Calculated properties

We ran r2SCAN on Sr2AlSbO6 (P-3m1) and found that its electron effective mass m* is 0.42 m₀.
When Po2TeO6 (P-3m1) is calculated with r2SCAN, the electron effective mass m* is 0.33 m₀.
We ran r2SCAN+rVV10 on MgIn2Te4 (I-4) and found that its electron effective mass m* is 0.21 m₀.
We ran r2SCAN on copper chromium disulfide (R3m) and found that its electron effective mass m* is 2.42 m₀.
When BaAl2O(BO3)2 (R32) is calculated with r2SCAN, the electron effective mass m* is 0.55 m₀.
We ran r2SCAN on BaCa6O7 (Immm) and found that its electron effective mass m* is 0.73 m₀.
We ran r2SCAN+rVV10 on ThAsBr (Pmmn) and found that its electron effective mass m* is 1.16 m₀.
We ran r2SCAN on KCuZrSe3 (Cmmm) and found that its electron effective mass m* is 0.53 m₀.
We ran r2SCAN+rVV10 on MgAl2Te2S2 (R-3m) and found that its electron effective mass m* is 0.37 m₀.
We ran r2SCAN on GeBrCl4 (P-3) and found that its electron effective mass m* is 0.75 m₀.
When AlCr3N4 (Pm-3m) is calculated with r2SCAN, the electron effective mass m* is 0.28 m₀.
We ran r2SCAN+rVV10 on Mg2BiI (R-3m) and found that its electron effective mass m* is 0.35 m₀.
We ran r2SCAN on GaSeCl (Pnnm) and found that its electron effective mass m* is 0.33 m₀.
When Pd2OBr2 (I41/amd) is calculated with r2SCAN, the electron effective mass m* is 1.40 m₀.
When cooperite (platinum monosulfide) is calculated with r2SCAN+D4, the electron effective mass m* is 0.94 m₀.
When K2MnAsCl (P4/nmm) is calculated with r2SCAN+rVV10, the electron effective mass m* is 0.37 m₀.
When beta-hafnium nitride iodide is calculated with r2SCAN+D4, the electron effective mass m* is 0.95 m₀.
We ran r2SCAN+D4 on AgCuWSe4 (I222) and found that its electron effective mass m* is 2.04 m₀.
We ran r2SCAN+rVV10 on tetragonal TlInSe2 (I4/mcm) and found that its electron effective mass m* is 0.43 m₀.
When CdI2-type zirconium(IV) selenide is calculated with r2SCAN+D4, the electron effective mass m* is 0.57 m₀.
When GaSe (C2/m) is calculated with r2SCAN+rVV10, the electron effective mass m* is 0.31 m₀. In the lab, GaSe (phase not stated) shows an electron mass of 0.5 m_e (in the basal plane).
When cuprous bromide-IV is calculated with r2SCAN, the electron effective mass m* is 0.26 m₀. Measurements on CuBr (zincblende, F-43m) find an electron mass of 0.2 m_e.
We ran r2SCAN on Ga2Si2O7 (C2/m) and found that its electron effective mass m* is 0.41 m₀.
We ran r2SCAN+D4 on Sb3AsO2S4 (P21) and found that its electron effective mass m* is 0.48 m₀.